Calculated properties

## dissociation of adsorbed SiH4 into adsorbed SiH3 and H on Cl-precovered Mo(321) (7.2 Cl atoms per nm²), periodic surface cell of 1.11 square nanometres
harmonic transition-state theory on rev-vdW-DF2 results
remark: this method missed its lab check on clean surfaces' barriers
log10(k_rev/s⁻¹) at 300 °C, per site at unit coverages: -0.1
common logarithm of the reaction probability per surface collision from the gas phase at 300 °C, layer blocking not included: 0.0